Computed values

According to HSE06, rhombohedral HfMgO6ScTi (#146) has a calculated band gap of 2.63 eV.